Computed values

## tetragonal CuFeSe₂ (P4̄m2, No. 115)
r2SCAN results
ρ: 5.46 g/cm³
signed distance to the hull of all other phases (positive above): 31 meV per atom
energy of cohesion: 3.76 eV per atom
measured: CuFeSe2 (eskebornite, Pm-3m): density 5.44 g/cm³ (calculated from X-ray cell)

## Ti3W2ReSi12 (P2)
r2SCAN results
ρ: 7.08 g/cm³
signed distance to the hull of all other phases (positive above): 32 meV per atom
energy of cohesion: 5.61 eV per atom
density of states at the Fermi energy: 0.33 per eV per atom

## orthorhombic TiSiO₄ (Cmmm, No. 65)
r2SCAN results
ρ: 4.26 g/cm³
signed distance to the hull of all other phases (positive above): 142 meV per atom
energy of cohesion: 6.48 eV per atom

## monoclinic CdGaF₅ (C2/c, No. 15)
r2SCAN results
ρ: 4.82 g/cm³
signed distance to the hull of all other phases (positive above): 18 meV per atom
energy of cohesion: 3.90 eV per atom

## tetragonal ordered LiGa₀.₅Al₀.₅Si (P4̄m2, No. 115)
r2SCAN results
ρ: 2.71 g/cm³
signed distance to the hull of all other phases (positive above): 11 meV per atom
energy of cohesion: 3.40 eV per atom

## rhombohedral LuYSbS (R3m, No. 160)
rev-vdW-DF2 results
ρ: 7.21 g/cm³
signed distance to the hull of all other phases (positive above): 49 meV per atom
density of states at the Fermi energy: 0.41 per eV per atom

## orthorhombic Ni₂SiO₄ (Pnma, No. 62)
r2SCAN+U results
ρ: 4.89 g/cm³
signed distance to the hull of all other phases (positive above): -8 meV per atom
measured: density 4.917 g/cm³ (olivine, 298 K, X-ray diffraction)

## monoclinic RaHfSe₃ (C2/m, No. 12), no spin
r2SCAN+rVV10 results
ρ: 7.33 g/cm³
energy of cohesion: 5.18 eV per atom

## CaMg2 (P63/mmc)
r2SCAN results
ρ: 1.74 g/cm³
signed distance to the hull of all other phases (positive above): -65 meV per atom
density of states at the Fermi energy: 0.50 per eV per atom

## TiVC2 (P63/mmc)
r2SCAN results
ρ: 5.37 g/cm³
signed distance to the hull of all other phases (positive above): 85 meV per atom
energy of cohesion: 6.85 eV per atom
density of states at the Fermi energy: 0.48 per eV per atom

## monoclinic PbSb₃OSe₂S₂F (C2/m, No. 12)
r2SCAN+rVV10 results
ρ: 5.89 g/cm³
signed distance to the hull of all other phases (positive above): 17 meV per atom
energy of cohesion: 3.54 eV per atom

## orthorhombic Rb₂PtAs₂ (Cmcm, No. 63)
r2SCAN+rVV10 results
ρ: 5.93 g/cm³
signed distance to the hull of all other phases (positive above): 188 meV per atom
energy of cohesion: 3.18 eV per atom
density of states at the Fermi energy: 0.77 per eV per atom